Pb2I3Br [P-3m1], on the lattice of Ba2I3Br by DFT-HSE06 (remark: doubtful: two programs disagree under PBEsol) → CBM effective mass 0.35 m_0
C3H9ClSi [P21/m, No. 11], at a pressure of 8 GPa by TM → CBM effective mass 1.12 m_0